First-principles data

formula; theory; formation enthalpy [eV per atom]; observed
zinc-blende aluminium phosphide; r2SCAN+rVV10; -0.73; formation enthalpy = -167 kJ/mol (zinc blende, 298 K)